Simulation summary

Within r2SCAN+rVV10, Fe5 cluster adsorbed on clean MgO(100) (lowest-energy structure lying parallel to the surface) (remark: the flat form isn't level) is found to have a shortest Fe-Fe distance within the cluster of 2.29 Å, a shortest distance to a surface O atom of 2.01 Å, a net Bader charge on the cluster of -0.20 e, a net Hirshfeld spin moment on the cluster of 17.4 μB and an adhesion energy against the free cluster frozen in this shape (positive if bound) of 4.18 eV.
Within rev-vdW-DF2 on r2SCAN+rVV10 geometries, one H2O molecule in amorphous-phase GeO₂ (energetically preferred site in one glass model, centered 2.4 Å from the nearest atom of the unperturbed network, closest approach H–O at 1.77 Å) (remark: not checked against measurements; a learned potential made the glass) is found to have a solution energy (from the free gas, negative if bound) of -0.81 eV.
Within harmonic transition-state theory on optB88-vdW//rev-vdW-DF2, SiCl₄* → SiCl₃* + Cl* on NiSi₂(111), Si-terminated, 1.7 PF₃ nm⁻² precoverage (simulation cell of 1.15 nm² in the surface plane) (remark: the same calculation in rev-vdW-DF2 missed its lab check on clean surfaces' barriers; only an estimate, as no saddle converged; may be too fast, as any rise to the separated fragments isn't counted) is found to have a log10 of the forward rate constant in s⁻¹ (200 °C) of 7.5, a log10 of the forward rate constant in s⁻¹ (300 °C) of 8.3 and a log10 of the forward rate constant in s⁻¹ (400 °C) of 8.9.
Within HSE06 ΔSCF on r2SCAN+rVV10 geometries, a C atom (in C2H6N; bonded to 3 H and N; one of 2 alike) of the adsorbed product of the step Zr(NMe2)4 → Zr(NMe2)3* + NMe2* on clean monoclinic HfO₂(1̄11) surface (0.76 nm⁻² coverage) (remark: its lab check passed, but had no case like this; the product may have lower forms) is found to have a core-level C 1s binding energy (from the vacuum level of the adsorbate-free surface, calibrated to one measured line) of 289.88 eV.
Within r2SCAN+rVV10, the band of the symmetric Ir-O stretch of OH bonded to two Ir (one mode per cell) at the reacting site after the step H2O → OH* + H* (H2O dissociates at a bond to H) on pristine Ir(111) slab (lateral cell size 1.0 nm²) (remark: such values missed their lab check in r2SCAN+rVV10; the product may have lower forms) is found to have a harmonic wavenumber of 443 cm-1 and a harmonic wavenumber with D in place of H of 436 cm-1.
Within LAK + defect scattering theory, the rearranged defect that started as C on the Al site in Al₆Re in Cmcm (initial position: Al(8e)) (remark: not checked against measurements; only the initial slope, as a whole at.% may add far less; a host atom left its site as it relaxed; another form has nearly the same energy) is found to have a residual resistivity in the dilute limit (averaged over directions) of 98.4 μΩ cm per at.%.
the reaction of Hf(OH)₃(OHfF₂(OH)) with H₂O in water to yield HfF₂(OH)₂ and Hf(OH)₄ (1 mol dm⁻³ in pure water, undissociated forms, no explicit solvent) was studied in PBE0-D3(BJ)/SMD//B3LYP-D4 (remark: checked against only a few measurements), where its Gibbs energy of reaction at 25 °C equals 6.9 kJ/mol.
The P_Si–La_Zr center in zircon-type ZrSiO₄ (charge state 0) was studied in DFT (r2SCAN) (remark: such values missed their lab check), where its initial-state O 1s binding-energy shift from the perfect crystal (mean over 2 atoms 1.4 Å from the defect's centre) equals 0.60 eV, its initial-state O 1s binding-energy shift from the perfect crystal (one atom 2.5 Å from the defect's centre) equals -0.49 eV, its initial-state O 1s binding-energy shift from the perfect crystal (one atom 2.6 Å from the defect's centre) equals -0.49 eV, its initial-state O 1s binding-energy shift from the perfect crystal (mean over 2 atoms 2.8 Å from the defect's centre) equals 0.85 eV, its initial-state O 1s binding-energy shift from the perfect crystal (mean over 2 atoms 3.0 Å from the defect's centre) equals -0.40 eV and its initial-state O 1s binding-energy shift from the perfect crystal (mean over 2 atoms 3.8 Å from the defect's centre) equals -0.36 eV.
Te_As in In₃AlAs₄ in P4̄3m (ordered alloy, at the chemical-potential limit that minimizes the defect formation energy, μ_Te = -0.35 eV and μ_As = -0.2 eV referenced to the elements) was studied in r2SCAN+rVV10 with HSE06 band edges (remark: not checked against measurements), where its formation energy with Fermi level at valence band top (charge +1) equals -0.50 eV and its formation energy with Fermi level in mid gap equals 0.02 eV.
Within rev-vdW-DF2, the reaction Ni(dmap)2(g) + 2 SiH4(g) → Ni(s) + 2 SiH3OCH(CH2N(CH3)2)(CH3)(g) + H2(g) (dmap: 1-dimethylamino-2-propoxide) (remark: this method missed its lab check, putting depositions too far uphill) is found to have an electronic reaction energy of -2.16 eV, a reaction free energy with each gas at 1 bar (200 °C) of -2.36 eV, a reaction free energy with each gas at 1 bar (300 °C) of -2.41 eV and a reaction free energy with each gas at 1 bar (400 °C) of -2.46 eV.
Within CCSD(T)//ωB97X-D3(BJ), the gas-phase ion-pair formation e⁻ + [MgF2]2 → MgF2⁺ + MgF2⁻ + e⁻ (remark: not checked against measurements) is found to have a thermochemical threshold energy at 0 K of 14.91 eV.
Within rev-vdW-DF2, Si3H8 adsorbed on Si-terminated C54-TiSi2(111) precovered with 10.3 CH3 per nm² (1.36 nm² cell) (remark: the surface itself rearranges; it may split as it lands; the layer has a lower arrangement that the search missed; may include a further rebuilding of the surface) is found to have a longest Si-H bond length within the adsorbate of 1.50 Å and a Si-Si bond length within the adsorbate of 2.35 Å.
a 6-atom platinum cluster adsorbed on θ-TaN(0001) whose next N sites are all filled by NH (non-reacted adsorption configuration) was studied in RPBE (remark: the same calculation in r2SCAN+rVV10 missed its lab check; a lower flat form between the capping groups may have been missed; another search's cluster is lower in this method; a larger cell may hold a lower, longer shape; rests on an intact structure that is metastable against reacting with the surface; an idealized termination), where its energy of the heaped or upright form less the flat-lying form equals 1.06 eV.
Within r2SCAN+rVV10, Cu(110) with adsorbed MoO₂Cl₂ and no other surface species or termination layer (coverage 0.93 per nm², reacted: split into MoO2Cl (on Cu) and Cl (on Cu), 1 Mo-Cl bond opened) (remark: this method missed its lab check; other products may be lower) is found to have a reactive adsorption energy from the gas (negative if exothermic) of -3.09 eV.
Within r2SCAN+rVV10 on r2SCAN geometries, one impact of a neutral 25 eV Ar atom on Si0.5Ge0.5(100)-(2×1), with one Cl on each dimer atom (incident along the normal, aimed at a point 0.1 Å from the highest Si atom, on a line that passes 0.64 Å from Cl 1.9 Å above the top and 0.10 Å from Si at the top, slab at 0 K, at the moment of the greatest force on the projectile) (remark: not checked against measurements; one trajectory, not a mean) is found to have a potential energy (relative to the slab at rest and the projectile far away) of 11.45 eV.
the aqueous cleavage of the Ge-Si bond of GeH2(SiH3)-SiH3 (a cluster model of SiGe) by HF (2 further explicit waters, etchant at 1 mol/L, direct path with no adduct) was studied in ωB97M-V/SMD//B3LYP-D4 (remark: this method missed its lab check), where its Gibbs energy of the reactant complex relative to the separated reactants (25 °C) equals 31.2 kJ/mol, its Gibbs energy of the transition state relative to the separated reactants (Ge-F forms, Ge-Si breaks and 3 H transfers, 25 °C) equals 190.6 kJ/mol and its Gibbs energy of the product complex relative to the separated reactants (25 °C) equals 14.8 kJ/mol.
Within r2SCAN on HSE06 geometries, the W_Hf–Ga_Hf center in HZO in Pc (polar orthorhombic phase, Hf and Zr in alternate (001) planes, charge -2, spin 3/2, about C1 symmetry, nucleus: Ga with 6 O at 1.93 to 2.19 Å, part of the defect, 3.52 Å from the atom with the most spin) is found to have a net spin on the atom (in its Voronoi cell) of 0.007 electrons.
(Be, Sn) co-doped layered hexagonal AlN with 16.7% Be and 16.7% Sn on the cation sites, layers held flat (σ = 0, single SQS configuration, Al₃₂Be₈Sn₈N₄₈) was studied in DFT (LDA) (remark: not checked against measurements), where its lattice constant a equals 3.259 Å and its lattice constant c equals 4.385 Å.
orthorhombic antipolar Hf₀.₅Zr₀.₅O₂ (space group No. 61, Pbca) containing barium on 6.25% of its cation sites and charge-balancing oxygen vacancies on 3.12% of its O sites (lattice-matched to the polar phase's (111) plane under -2% biaxial strain, own minimum-energy orientation, cation disorder from a single Hf₁₅Zr₁₅Ba₂O₆₂ SQS) was studied in r2SCAN+rVV10, where its effective coordination number of O equals 3.2 and its mean bond length of O equals 2.122 Å.
Within r2SCAN with a full core hole, an O atom (of a hydroxyl; neighbours Ga at 1.87 Å (which has 4 O), Ga at 2.26 Å (5 O), In at 2.32 Å (6 O); H at 0.993 Å; 0.99 Å from the defect) at interstitial H (charge +1; as a hydroxyl; nearest metals Zn at 2.3 Å, Zn at 2.4 Å, Ga at 2.4 Å, Ga at 2.5 Å and In at 3.0 Å) in amorphous In-Ga-Zn oxide (In:Ga:Zn = 2:3:1) (1 eV broadening, energy scale calibrated to ZnO's measured peak) (remark: not checked against measurements; a learned potential made the glass) is found to have a peak cross-section of the O K-edge absorption (1st of 2 peaks) of 0.85 Mb and a peak cross-section of the O K-edge absorption (2nd of 2 peaks) of 1.29 Mb.
Within hybrid DFT (HSE06), the S_Si–Au_Si center in silicon-I (charge +1, spin 1, about C3v symmetry, nucleus: Si with 4 Si at 2.35 to 2.36 Å, 7.7 Å from the atom with the most spin, mean of 6 alike) (remark: the ground state is unsure; the isotropic part lacks core polarization) is found to have an isotropic ²⁹Si hyperfine coupling a of -3.51 MHz and an axial ²⁹Si hyperfine coupling b (A∥ = a + 2b) of -1.04 MHz.
a single interstitial Zn atom in a-Ta₃N₅ (q = +2 e, Fermi level in mid-gap, arithmetic mean over the global-minimum sites of the cells) was studied in DFT (r2SCAN) (remark: not checked against measurements; a learned potential made the glass), where its solution energy (against bulk Zn) equals -1.58 eV and its solution energy (against a free Zn atom) equals -3.05 eV.
Within r2SCAN+rVV10, the 16-formula-unit cell of α-PbO₂-phase TiO₂ containing 1 In and 1 P in place of Ti atoms (most stable arrangement identified, cell fully relaxed at 0 GPa) (remark: this method missed its lab check; these methods wrongly put other TiO2 phases below rutile; the α-PbO2-type cell's phonons weren't tested) is found to have an energy relative to the rutile phase of -38.9 meV per formula unit.
The rearranged defect that started as N on the Al site in triniobium aluminide in Pm3̄n was studied in r2SCAN + defect scattering theory (remark: not checked against measurements; the lattice has imaginary phonons in one or more functionals; may not be converged with the cell's size; a host atom left its site as it relaxed; probably only metastable against splitting into two defects), where its residual resistivity in the dilute limit equals 54.6 μΩ cm per at.%.
Ir on Zn's site in wurtzite ZnO in P63mc was studied in r2SCAN with HSE06 band edges (remark: spin-orbit coupling matters here, and is left out; less sure for a partly filled d or f shell; the host's gap may be too narrow), where its transition level above valence band (+2/+1) equals 1.57 eV, its transition level below conduction band (+2/+1) equals 0.98 eV and its transition level below conduction band (+1/0) equals 0.38 eV.
Within rev-vdW-DF2 with HSE06 band edges, interstitial Na in zinc-blende ZnS in F-43m (with the pure elements as reservoirs) (remark: a lower state may be missing; not checked against measurements) is found to have a formation energy with Fermi level in mid gap of 0.48 eV and a most stable charge with Fermi level in mid gap of 1 e.
Within r2SCAN+rVV10, the added Co atom (originally bonded to 4 Cl) carrying 1 DME (DME = 1,2-dimethoxyethane) on CoCl₂(101̄4) plus one CoCl₂ unit (lateral cell area of 1.49 nm²) is found to have a Bader charge of the Co atom of 1.20 e, a total Bader charge of the ligands of 0.11 e, an outward displacement of the Co atom of 0.58 Å, a length of the Co atom's shortest bond to the surface of 2.21 Å and a number of the Co atom's remaining bonds to the surface of 3.
Within DFT (r2SCAN), an O atom (bonded to 1 In and 2 Ga; 2.82 Å from the defect) at an O vacancy holding one H (charge +1; as H on metal; the missing O was bonded to 2 In and 1 Ga; nearest metals Ga at 1.9 Å, In at 2.3 Å, In at 2.6 Å, In at 3.2 Å and In at 3.4 Å) in a-InGaO (In:Ga = 2:1) (remark: not checked against measurements; a learned potential made the glass; without the cell's charged background, about 0.2 eV higher per unit of positive charge; with the core hole its sign may differ) is found to have an initial-state O 1s binding-energy shift (relative to its element's mean in the defect-free film) of 0.39 eV and an initial-state O 1s binding-energy shift (relative to the same atom without the defect) of 0.12 eV.
Cleavage through a sheet of Au on Mo sites in the (100) plane of Mo in Im-3m (2.52 Au per nm² or 1 per 4 primitive cells of the plane, neutral cell, cut between atomic planes 1.58 Å apart) was studied in PBEsol on rescaled r2SCAN geometries (remark: not checked against measurements; may be of another magnetic state), where its change in the rigid work of separation per Au atom (from the pure crystal's) equals -2.70 eV, its peak traction (in rigid separation, estimated at r2SCAN's peak opening) equals 36.6 GPa and its relative change in the peak traction (from the pure crystal's, estimated at r2SCAN's peak opening) equals -13.2 %.
aqueous Si–N bond breaking in Si(NHSiH₃)₂(OH)–NHSiH₃ (model cluster for silicon nitride) by the HO₂⁻ ion without breaking its O–O bond (with 3 extra explicit water molecules and 1 M etchant, via an associative route) was studied in ωB97M-V/SMD//B3LYP-D4 (remark: this method missed its lab check; the change with temperature is unreliable; ωB97M-V's Si-N barriers are far below those from measured etch rates), where its Gibbs energy barrier at 80 °C (largest rise from the reactants or any minimum reached first) equals 57.9 kJ/mol and its log10 of the Eyring rate per bond in s⁻¹ (80 °C, 1 mol/L of etchant) equals 4.3.
Within DFT-PBEsol, polar o-phase HfO₂ (Pca21, No. 29) with anion-site fractions of 1.56% N and 1.56% H (homogeneous switching, Pca2_1 → Pbcm → Pca2_1 with O crossing the cation planes, stress-free Hf₃₂O₆₂NH cell) (remark: the same calculation in r2SCAN+rVV10 missed its lab check; real films switch at far lower fields) is found to have an intrinsic coercive field from the path's steepest slope (forward) of 20.4 MV/cm and an intrinsic coercive field from the path's steepest slope (backward) of 20.5 MV/cm.
Within B3LYP-D4/C-PCM with 12 explicit outer waters, aqueous-phase [Co(C₂H₂N₃)(C₂H₃N₃)(H₂O)₄]+ (octahedral, quartet, ligand bound by 2 ring N, protonated at ring N; ligand, in any protonation state: 1,2,4-triazole) is found to have a mean bond length from Co to the ligand's ring N of 2.120 Å, a mean bond length from Co to water of 2.169 Å, a number of hydrogen bonds donated to the outer waters of 8 and a number of hydrogen bonds accepted from the outer waters of 6.